According to r²SCAN+rVV10, a gain peak (mostly the O-H stretch of hydrogen-bonded OH bonded to two Hf; the lower in wavenumber of 2 such) in the infrared difference spectrum (after less before, reacting groups only, field normal to the surface, 20 cm-1 line width) of the step O-H* + SiCl4 → O-SiCl3* + HCl on hydroxylated m-HfO2(-111) surface (OH coverage: 2.3 nm⁻² terminal, 2.3 nm⁻² bridging) (computational cell 1.3 nm² in area) (remark: not checked against measurements; the product may have lower forms) has an IR intensity gain per cell, expressed as a single line of equal peak height of 21 km/mol.
According to LAK on r²SCAN geometries, Si3Ge (P-4m2) doped with selenium to 7.5×10²⁰ cm⁻³ (6.25% of the germanium sites) (ordered alloy, periodically repeated neutral dopants, lattice constants fixed at the undoped r2SCAN values, no SOC) (remark: not checked against measurements; its carriers are neither clearly free nor bound) has an energy of the conduction valley at 0.33 along Γ→Z above the CBM, undoped host of 0.156 eV.
According to r2SCAN meta-GGA, bulk ZnO (P63mc) in which germanium occupies 2.78% of the zinc positions (impurity density 1.2×10²¹ cm⁻³) (periodic doping, neutral charge state, lattice vectors held at pristine r2SCAN values, 3m symmetry at the dopant) (remark: not checked against measurements; another form is close in energy, and other methods may prefer it) has a spin-orbit correction to the Fermi energy measured from the conduction band minimum of the undoped host with rigid bands at the same electron density of 0.000 eV.
According to RPBE ΔSCF on r²SCAN+rVV10 geometries, a C atom (bonded to 2 H, C and S; one of 2 alike) of intact adsorbed Et2S on clean (111) surface of copper (θ = 1.14 nm⁻²) (remark: not checked against measurements) has a core-level C 1s binding-energy shift (relative to C bonded to 2 H, C and S in gaseous Et2S, after adding the adsorbate-free surface's work function) of -1.00 eV.
According to HSE06 on r²SCAN geometries, an O atom (bonded to 2 In and 2 Ga at 1.90 to 2.29 Å) in In-Ga-O in the amorphous phase (In:Ga at. ratio 1:2) (non-defective cell, melt-quench realization 5) (remark: such values missed their lab check; a learned potential made the glass; the sign means little, as η is near 1) has a ¹⁷O C_Q of 3.22 MHz.
According to HSE06 hybrid DFT, an O vacancy near the interface of orthorhombic Hf0.5Zr0.5O2(100) on amorphous Al2O3 (2.8 Å into the orthorhombic Hf0.5Zr0.5O2 from interface 2, at a site bonded to 2 Hf + 2 Zr) (remark: one site in one model; this method missed its lab check) has a position of the -1/-2 level above the valence-band top of orthorhombic Hf0.5Zr0.5O2 of 5.45 eV, an E_CBM(orthorhombic Hf0.5Zr0.5O2) − ε(-1/-2) of 0.11 eV, a thermodynamic transition level ε(-1/-2) relative to the valence band maximum of amorphous Al2O3 of 4.92 eV and a depth of the (-1/-2) defect level below the conduction band edge of amorphous Al2O3 of 0.51 eV.
At the r2SCAN meta-GGA level, an In atom (bonded to 5 O; 3.56 Å from the defect) at interstitial H (charge +1; as a hydroxyl; nearest metals Ga at 2.5 Å, In at 2.5 Å, Ga at 2.7 Å, In at 2.7 Å and Ga at 3.0 Å) in In-Ga-O in the amorphous phase (In:Ga at. ratio 3:1) (remark: not checked against measurements; a learned potential made the glass; includes a lasting rearrangement of the glass; without the cell's charged background, about 0.2 eV higher per unit of positive charge; with the core hole its sign may differ) shows an initial-state In 1s core-level binding energy shift relative to the In average in the defect-free film of -0.01 eV and an initial-state In 1s core-level binding energy shift relative to the same atom in the defect-free structure of -0.19 eV.
At the r²SCAN+rVV10 level, Zn-doped polar orthorhombic Hf0.5Zr0.5O2 (Pca2₁) with Zn on 3.12% of cation sites and charge-compensating vacancies on 1.56% of O sites ((001) layer under equibiaxial strain of 0%, one Zr16Hf15ZnO63 special quasi-random cell, domain-wall-free switching through Pbcm with oxygen displaced across the cation layers) (remark: not checked against measurements) shows an energy barrier for polarization reversal of 143.5 meV per formula unit, a relative energy of the reversed state (initial state = 0, dopants not redistributed) of 0.8 meV per formula unit and a ferroelectric polarization P_s along c, half of the total reversal 2P_s of 66.5 μC cm⁻².
According to rev-vdW-DF2//r²SCAN+rVV10, the etch step (*O)3Si(OH) + HF(g) + H2O(g) → (*O)3SiF + H2O(g) + H2O(g) (HF replacing OH, with H2O as the proton's relay) on α-cristobalite SiO2(101) with 4.9 single silanols per nm² (1.63 nm² cell) (remark: r2SCAN+rVV10 missed its lab check on barriers; a lower path may exist) has an activation energy E_a, referenced to the adsorbed state of 1.21 eV, a transition-state energy vs. reactants at infinite separation of -0.16 eV, a reverse reaction barrier with the products still adsorbed of 1.19 eV and an effective barrier including desorption, defined as the largest rise from any state to a later state of 1.21 eV.
According to HSE06 on r²SCAN geometries, an O atom (bonded to 1 In, 1 Ga and 1 Zn; 2.95 Å from the defect) at interstitial H (charge -1; as H on metal; nearest metals Zn at 1.7 Å, Zn at 1.7 Å, Ga at 2.6 Å, Ga at 3.0 Å and Zn at 3.6 Å) in amorphous 1:3:2 indium-gallium-zinc oxide (remark: such values missed their lab check; a learned potential made the glass; usually not the lowest form at this charge) has a ¹⁷O C_Q of 5.72 MHz.
According to RPBE on r²SCAN geometries, an Sb atom occupying an Ta site in amorphous TaC (average over sites) (remark: not checked against measurements; a learned potential made the glass; sites were chosen for an easy hop of the host's atom) has a vacancy binding energy, E_b, with a neighbouring Ta vacancy (positive if attractive) of 0.69 eV.
According to HSE06 hybrid DFT, Li on Zn's site next to interstitial Li in wurtzite ZnO (space group P63mc) (in its lowest form at each charge) (remark: not checked against measurements) has a minimum principal component of the elastic dipole tensor for q = 0 (positive = expansive) of 1.0 eV, a second-largest principal component of the elastic dipole tensor for charge state 0 (positive if the defect expands the lattice) of 1.8 eV and a P_1 in the 0 charge state (elastic dipole principal values ordered P_1 ≥ P_2 ≥ P_3, positive for dilatation of the crystal) of 3.1 eV.